DFT (PBEsol) gives In₆ScCa (space group No. 123) an energy of formation of -0.36 eV/atom.
MACE-MPA-0 (machine-learned potential) gives Ga₈Mn₃Hf (space group No. 156) an energy of formation of 0.05 eV/atom.
AM05 gives Ga₅Sc₄Ba (space group No. 123) (remark: doubtful: it includes the strain energy of another functional's geometry) an energy of formation of -0.57 eV/atom.
MACE-MPA-0 (machine-learned potential) gives Al₃Cu₃Ru (space group No. 160) an energy of formation of -0.06 eV/atom.
vdW-DF2 predicts that InMnTa₂ (space group No. 123) has an energy of formation of 0.11 eV/atom.
DFT (PBEsol) gives PdCu6Al7 (space group P2/m) an energy of formation of -0.29 eV/atom.
DFT (PBEsol) predicts that BiHfCa₂O₆ (space group No. 12) has an energy of formation of -2.65 eV/atom.
SCAN gives NbVTiN₃ (space group No. 156) an energy of formation of -1.43 eV/atom.
DFT (PBEsol) predicts that Al₂CuAg₂ (space group No. 12) has an energy of formation of -0.09 eV/atom.
hybrid DFT (HSE06) predicts that CuRbCs₄O₂Se (space group No. 123) has an energy of formation of -1.07 eV/atom.
LAK gives V2SnO6 (space group P-31m) (spins ferromagnetic) (remark: doubtful: it includes the strain energy of another functional's geometry) an energy of formation of -2.43 eV/atom.
DFT-LDA predicts that Sn₂CuNiPd₄ (space group No. 47) (remark: doubtful: it includes the strain energy of another functional's geometry) has an energy of formation of -0.38 eV/atom.
r²SCAN+D3(BJ) gives Nb₂TaHfS₈ (space group No. 12) an energy of formation of -1.40 eV/atom.
r²SCAN-L gives Ga₃PAsSb (space group No. 156) (P3m1 ordering, 25% unlike pairs) (remark: doubtful: it includes the strain energy of another functional's geometry) an energy of formation of -0.31 eV/atom.
rVV10 gives CCl₂Se₄ (space group No. 33) an energy of formation of 0.01 eV/atom.
hybrid DFT (HSE06) predicts that AlAg₇ (space group No. 139) (remark: doubtful: it includes the strain energy of another functional's geometry) has an energy of formation of -0.02 eV/atom.